Calculated properties

Formula; Space group; Case; Functional; Remark; Result
molybdenum (Mo); Im-3m, #229; free-standing (111) slab, 1.18 nm thick,, 13 layers of atoms, upper face decorated with ordered chlorine adatoms at an areal density of 5.8 nm⁻²; r2SCAN; -; "relaxed interlayer spacing d_1,2 (layers numbered from the top) 0.780 Å; relaxed interlayer spacing d_2,3 (layers numbered from the top) 0.881 Å; relaxed interlayer spacing d_3,4 (layers numbered from the top) 0.849 Å"
scandium trialuminide (Al3Sc); Pm-3m, #221; free-standing (110) slab, 1.3 nm thick,, 9 atomic layers thick, Al-terminated top and bottom, top side covered with 4.2 ordered O adatoms per nm²; r2SCAN; -; "relaxed interlayer spacing d_1,2 (layers numbered from the top) 1.331 Å; relaxed interlayer spacing d_2,3 (layers numbered from the top) 1.492 Å; relaxed interlayer spacing d_3,4 (layers numbered from the top) 1.479 Å"
hafnium(III) nitride (HfN); Fm-3m, #225; free-standing (111) slab, 2.99 nm thick,, 23-atomic-layer slab with two Hf-terminated surfaces; r2SCAN; -; "relaxed interlayer spacing d_1,2 (layers numbered from the top) 1.310 Å; relaxed interlayer spacing d_2,3 (layers numbered from the top) 1.222 Å; relaxed interlayer spacing d_3,4 (layers numbered from the top) 1.347 Å"
niobium monoarsenide (NbAs); I41md, #109; free-standing (112) slab, 0.68 nm thick,, 6 atomic planes, different top and bottom terminations (top: Nb), ordered array of 3.2 N adatoms per nm² on the upper surface; r2SCAN; magnetic here, unlike the bulk, perhaps spuriously; "relaxed interlayer spacing d_1,2 (layers numbered from the top) 0.390 Å; relaxed interlayer spacing d_2,3 (layers numbered from the top) 1.976 Å; relaxed interlayer spacing d_3,4 (layers numbered from the top) 0.320 Å"
tantalum disilicide (TaSi2); P6222, #180; free-standing (0001) slab, 0.66 nm thick,, 3-layer slab; r2SCAN; -; "relaxed interlayer spacing d_1,2 (layers numbered from the top) 2.215 Å; relaxed interlayer spacing d_2,3 (layers numbered from the top) 2.215 Å"